Calculated properties

Mo (space group #229), interstitial B paired with Al substituting for Mo, 108-site supercell, 4.77 Å apart, sharing 1 host neighbour, B beside 6 Mo
functional: r²SCAN
d_min(B-Mo): 1.99 Å